Computed values

[AM05] ordered Cd0.5Hg0.5S (R3m), neutral cadmium-site vacancy, 28-atom supercell (remark: doubtful): net spin moment of the cell = 0.442 μB, largest spin moment on one atom = 0.041 μB
[DFT-LDA] laurionite (HPbOCl), antimony-on-lead substitution, substitution level 1/8 (remark: doubtful: it includes the strain energy of another functional's geometry): substitution energy = 1.98 eV